DFT results

- Ti3BPb (Pm-3m), on the lattice of Sc3BPb: LDA (VWN) magnetic moment 0.00 μB/atom
- Li5NaSb2 (P3m1): DFT (PBE) formation energy -0.59 eV/atom
- Na3As-type lithium phosphide: WC hole mass (harmonic mean over directions) 0.651 m_e
- Al2TiTa (P4/mmm), 1 + 1 superlattice: DFT (PBEsol) elastic constant C33 208.7 GPa, elastic constant C44 121.6 GPa, Drude plasma energy (mean over directions) 5.156 eV, Drude plasma energy (in the basal plane) 5.078 eV, Drude plasma energy (along c) 5.308 eV, resistivity times mean free path, ρλ (mean over directions) 9.970 10⁻¹⁶ Ω m²